PBEsol on rescaled r2SCAN geometries run on NiSi (space group Pnma), P trapped at a vacancy of Ni (remark: not checked against measurements) finished: log₁₀(N_vac/N_host) for a trapped P fraction of 0.5 at T = 100 °C = -27.5, log₁₀(N_vac/N_host) for a trapped P fraction of 0.5 at T = 400 °C = -15.5, log₁₀(N_vac/N_host) for a trapped P fraction of 0.5 at T = 800 °C = -10.0
r2SCAN+rVV10 on rescaled r2SCAN geometries run on Rh (space group Fm-3m), P trapped at a vacancy (remark: not checked against measurements; it has a very soft mode at the vacancy, so its vibrations are rough) finished: log₁₀(N_vac/N_host) for a trapped P fraction of 0.5 at T = 100 °C = -46.2, log₁₀(N_vac/N_host) for a trapped P fraction of 0.5 at T = 400 °C = -26.9, log₁₀(N_vac/N_host) for a trapped P fraction of 0.5 at T = 800 °C = -17.9
r2SCAN+rVV10 on rescaled r2SCAN geometries run on titanium disilicide (space group No. 70), bound P–vacancy pair, with the vacancy on the Si site, (remark: not checked against measurements; a lower, broken-up form of the interstitial isn't counted) finished: log₁₀(N_vac/N_host) for a trapped P fraction of 0.5 at T = 100 °C = -71.5, log₁₀(N_vac/N_host) for a trapped P fraction of 0.5 at T = 400 °C = -39.4, log₁₀(N_vac/N_host) for a trapped P fraction of 0.5 at T = 800 °C = -24.6